- Ga4Se3S [P3m1]: LDA (remark: doubtful: it includes the strain energy of another functional's geometry) formation enthalpy -0.59 eV/atom